First-principles data

When carbon diselenide (CSe2) (P4_2/mnm, no. 136) (at 2 gigapascals) is calculated with TASK (remark: doubtful), the me* is 0.92 m0.